BaCdSiTe4 [No. 125] / r²SCAN+rVV10 / ΔH_f -0.80 eV atom⁻¹
KLaTeSe [No. 160] / r²SCAN+rVV10 / ΔH_f -1.91 eV atom⁻¹
Fe2W3O12 [No. 148] / r²SCAN+U / ΔH_f -2.01 eV atom⁻¹
Ti9Cd2Tl2Al2C5 [No. 160] / r²SCAN+rVV10 / ΔH_f -0.69 eV atom⁻¹